First-principles data

Formula & Space group & Method & Result \\
\hline
hexagonal Bi$_2$Ta$_3$S$_6$ & P6$_3$/mcm, hexagonal & r2SCAN meta-GGA & superconducting gap variation over the Fermi surface (r2SCAN) 94 %; r2SCAN superconducting coherence length in the clean limit 234 nm; λ$_L$ (clean limit, r2SCAN) 98 nm; r2SCAN product λ⟨ω²⟩ of EPC constant and mean square phonon frequency 209 meV²; electron-phonon-coupling-weighted log-average phonon energy 14.3 meV \\
hexagonal HfTi$_2$TaN$_4$ & P$\bar{6}$m2, hexagonal & r2SCAN meta-GGA & superconducting gap variation over the Fermi surface (r2SCAN) 42 %; r2SCAN superconducting coherence length in the clean limit 47 nm; defect-free London length λ$_L$ 71 nm; r2SCAN product λ⟨ω²⟩ of EPC constant and mean square phonon frequency 1000 meV²; Allen-Dynes logarithmic average frequency ω$_{ln}$ calculated with the r2SCAN functional 29.4 meV \\